LaScB₂O₆ (P1̄) by r2SCAN meta-GGA (remark: without LO-TO splitting) => top zone-centre optical mode 1359 1/cm
M-type TaGdO₄ (C2/c) by r2SCAN meta-GGA (remark: without LO-TO splitting) => top zone-centre optical mode 809 1/cm